crystal, space group, system, theory, remark, result, experiment
ordered Ge0.625Si0.375, P3m1, uniaxial strain ∥ [1-100]: -0.8%, SevenNet-0 (machine-learned potential), -, E_strain 0.327 meV atom⁻¹; longitudinal stress in uniaxial tension (+) or compression (−) -0.595 GPa, -
Li2BiAsF12, P-1, -, PBE+D3, -, average volume per atom 12.8 Å3/atom, -
AgInV2O6, P4/mmm, -, DFT (PBE), doubtful: it includes the strain energy of another functional's geometry, ΔHf -1.70 eV/atom, -
CrPtS4, P2/m, ε_biax = +3% in the (100) plane, DFT (LDA), -, magnetic moment 0.41 μB per atom, -
ordered Sr0.5Ba0.5ZrO3, Pmm2, -, PW91, doubtful, hole effective mass (harmonic mean over directions) 1.359 mₑ, -
Al8C3Si3, C2/m, -, PBE+D3, -, DOS within ~0.4 eV of EF 0.249 states/eV per atom, -
SrSnTi2O6, Amm2, -, revPBE, -, average volume per atom 13.1 Å3/atom, -
dicopper antimonide (Cu2Sb), P4/nmm, ε_biax = -1.5% in the (001) plane, DFT (PBE), -, lattice parameter along the a axis 3.972 Å; cell length c 6.225 Å; ρ 8.415 g/cm3; average nearest-neighbor distance 2.617 Å; minimum first-shell coordination distance d_min of Sb 2.681 Å; distance from Sb to its farthest first-shell neighbor 2.818 Å, "unstrained Cu2Sb (Cu2Sb type, P4/nmm): a = 3.99, c = 6.09 Å; unstrained Cu2Sb (P4/nmm): density 8.339 g/cm³"
In3Ga2AlAs6, P3m1, -, DFT (PBEsol), -, B0 61 GPa, -
NaYSi2O6, P4/mmm, -, SevenNet-l3i5 (machine-learned potential), -, lowest optical-branch frequency at the BZ center (negative for an imaginary mode) 149.3 cm⁻¹, -
quartz (silica), P3221, ε_biax = +1% in the (0001) plane, DFT (PBE), doubtful, hole effective mass (harmonic mean over directions) 3.402 mₑ, -
InGaAl8Sb10, Cm, -, DFT (PBE), -, conduction-band effective mass 0.07 mₑ, -